Calculated properties

According to DFT (r2SCAN), hexagonal Rh6ScSb4 (P-6m2) has a N(E_F) of 0.54 per eV per atom.

At the r2SCAN+rVV10 level, monoclinic TaCr2S6 (C2/m) shows a N(E_F) of 0.30 per eV per atom.

At the DFT (r2SCAN) level, FeIr2 (C2/m) shows a N(E_F) of 0.70 per eV per atom.

At the DFT (r2SCAN) level, tetragonal AgPtBa4 (P4/mmm) shows a N(E_F) of 0.68 per eV per atom.

At the DFT (r2SCAN) level, Ca3Zn2Ga4 (C2/m) shows a N(E_F) of 0.32 per eV per atom.

At the DFT (r2SCAN) level, hexagonal Nb4MgS8 (P63/mmc) shows a N(E_F) of 0.35 per eV per atom.

According to DFT (r2SCAN), orthorhombic CrB4 (Pnnm) has a N(E_F) of 0.072 per eV per atom.

According to DFT (r2SCAN), hexagonal Al3In2RhLa3 (P-62m) has a N(E_F) of 0.60 per eV per atom.

At the DFT (r2SCAN) level, orthorhombic AuAg2La2 (Amm2) shows a N(E_F) of 0.68 per eV per atom.

At the DFT (r2SCAN) level, orthorhombic In5Ni2Y (Immm) shows a N(E_F) of 0.35 per eV per atom.

According to DFT (r2SCAN), orthorhombic CuLa4Ge3 (Pmm2) has a N(E_F) of 0.53 per eV per atom.

At the DFT (r2SCAN) level, hexagonal Ga2PdLa6 (P-62m) shows a N(E_F) of 0.65 per eV per atom.

According to DFT (r2SCAN), orthorhombic Ag3Y (Pmmn) has a N(E_F) of 0.41 per eV per atom.

At the DFT (r2SCAN) level, tetragonal Ni14TaMg (P4/mmm) shows a N(E_F) of 0.91 per eV per atom.

According to DFT (r2SCAN), monoclinic RhCuSe4 (C2/m) has a N(E_F) of 0.26 per eV per atom.

According to DFT (r2SCAN), orthorhombic Pd2RhLa3 (Cmmm) has a N(E_F) of 0.56 per eV per atom.